Simulation summary

intermetallic CaMgPd in P-62m, No. 189 | DFT (r2SCAN) | plasma energy: 4.38 eV | rms electron group velocity at E_F: 6.92 ×10⁵ m/s | λ × ρ_0: 18.5 ×10⁻¹⁶ Ω m² | minimum plasma frequency: 4.19 eV | largest principal plasma frequency: 4.47 eV | ρ_0λ along the best axis: 18.1 ×10⁻¹⁶ Ω m²
La2WC2 in P42/mnm | DFT (r2SCAN) | resistivity–mean free path product along the worst axis: 79.4 ×10⁻¹⁶ Ω m²
lanthanum palladium silicide (LaPd2Si2) in P4/nmm, No. 129 | DFT (r2SCAN) | resistivity–mean free path product along the worst axis: 27.6 ×10⁻¹⁶ Ω m²
intermetallic Pt2Ag4Au3 in P-1, No. 2 | DFT (r2SCAN) | color coordinate L*: 81 | a*: 1 | color parameter b*: 7 | CIELAB chroma C*: 7
intermetallic Ni2RhIr3 in C2/c, No. 15 | DFT (r2SCAN) | d_NN(Ni–Ir): 2.59 Å | d_NN(Rh–Ir): 2.60 Å
Li4Au2InAl in P-4m2 | DFT (r2SCAN) | C_abs/V of a small sphere in water (400–700 nm): 53 μm²/μm³ | C_abs/V of a small sphere in water (700–1350 nm): 1.4 μm²/μm³
barium magnesium tin telluride (Ba2MgSnTe5) in Cmc2_1, No. 36 | r2SCAN+rVV10 | 5p-projected electron count per Ba site in the occupied bands: 6.0 | DOS-weighted average of E − E_VBM over occupied Ba 5p states: -12.90 eV | 5s-projected electron count per Sn site in the occupied bands: 1.4 | DOS-weighted average of E − E_VBM over occupied Sn 5s states: -8.00 eV | 5p-projected electron count per Sn site in the occupied bands: 2.3 | 5s-projected electron count per Te site in the occupied bands: 1.8
Cs2ZnPdCl6 in I4/mmm | r2SCAN+rVV10 | mean Cs Bader volume: 35.6 Å3 | mean Zn Bader volume: 11.4 Å3 | mean Pd Bader volume: 17.1 Å3 | mean Cl Bader volume: 28.2 Å3
hexagonal NiCoP in P-62m, No. 189 | DFT (r2SCAN) | mean Co Bader volume: 9.5 Å3 | mean Ni Bader volume: 9.7 Å3 | mean P Bader volume: 12.4 Å3
cesium silver ruthenium chloride (CsAgRuCl6) in C2, No. 5 | r2SCAN+rVV10 shifted to the HSE06 gap | refractive index for 589 nm light polarised parallel to the b-axis: 0.20 | index of refraction at 589 nm approximately perpendicular to the bc-plane: 1.50 | principal refractive index at 589 nm (axis inclined 6° to c): 1.86
La5Co2Pd in I4/mcm | DFT (r2SCAN) | enthalpy of formation: -0.2 eV atom⁻¹
BaK2P2O7 in R32, No. 155 | DFT (r2SCAN) | electron density-of-states effective mass: 0.53 mₑ | electron effective density of states (Nc) at 300 K: 9.7e+18 per cm³ | energy of the next conduction band above the lowest one: 1.87 eV | effective hole mass: 22 mₑ | hole DOS mass m_dh: 21 mₑ | valence band effective density of states N_v at 300 K: 2.4e+21 per cm³
thorium manganese germanide (ThMn2Ge2) in I4/mmm, No. 139 | DFT (r2SCAN) | unscreened free-electron (Drude) plasma energy: 2.36 eV | smallest principal Drude plasma energy ħω_p: 1.98 eV | lowest-energy plasmon: 15.71 eV | solar absorptance α_s (opaque): 49 % | luminous transmittance T_lum for a 10 nm thin film: 22 % | hyperbolic window width: 0.00 eV
intermetallic NiPt in Cm, No. 8 | DFT (r2SCAN) | 3d-projected electron count per Ni site in the occupied bands: 8.7 | occupied Ni 3d band center relative to the Fermi level: -2.22 eV | 5d-projected electron count per Pt site in the occupied bands: 9.0 | occupied Pt 5d band center relative to the Fermi level: -3.67 eV
intermetallic Ca2Ir2In in C2/c, No. 15 | DFT (r2SCAN) | reflection dip wavelength λ_dip: 690 nm | reflectivity at the dip: 45 %
intermetallic Sc2CoPd in P4/mmm, No. 123 | DFT (r2SCAN) | mean Sc Bader volume: 10.8 Å3 | mean Co Bader volume: 21.0 Å3 | mean Pd Bader volume: 24.2 Å3